First-principles data

V₂Mo₃ [R3̄m]
functional: MACE-MPA-0 (machine-learned potential)
lowest optical phonon at the zone centre (negative if imaginary): 199.1 cm⁻¹

zinc monoselenide (ZnSe), -1.5% uniaxial strain parallel to [001]
functional: GGA-PBEsol
lowest optical phonon at the zone centre (negative if imaginary): 209.1 cm⁻¹

KGeP [P63mc]
functional: PET-OMAD-S (machine-learned potential)
lowest optical phonon at the zone centre (negative if imaginary): 55.86 cm⁻¹

D019 WCo₃, +3% (101̄0) biaxial strain
functional: EAM (force field)
lowest optical phonon at the zone centre (negative if imaginary): 59.85 cm⁻¹

AuCuGa₂Se₄ [I4̄]
functional: SevenNet-l3i5 (machine-learned potential)
lowest optical phonon at the zone centre (negative if imaginary): 17.25 cm⁻¹

LiLu₂TaO₆ [P2₁/c], in the LiLa₂TaO₆ lattice
functional: r²SCAN
lowest optical phonon at the zone centre (negative if imaginary): -76.99 cm⁻¹
mean electronic relative permittivity: 4.029
long-wavelength refractive index (mean over directions): 2.007

In₂ZrF₆ [P3̄m1], -1.2% (0001) biaxial strain
functional: r2SCAN+rVV10
lowest optical phonon at the zone centre (negative if imaginary): 30.31 cm⁻¹

C15 NbCo2 [Fd-3m], +2% uniaxial strain along [111]
functional: r²SCAN
lowest optical phonon at the zone centre (negative if imaginary): -81.11 cm⁻¹